Computed values

Within r2SCAN, cubic GeV4S8 is found to have a current spin polarization P (maximized over direction) of 0.0 %, a maximal altermagnetic spin-splitting energy of 0.00 eV, an avg. altermagnetic splitting ΔE_avg of 0.000 eV and an energy by which the lowest altermagnetic ordering is favored over its best non-AM competitor of -9.8 meV per magnetic atom.
Within r2SCAN, CuInF6 (Pnn2) is found to have a cell volume per atom of 13 A^3/atom.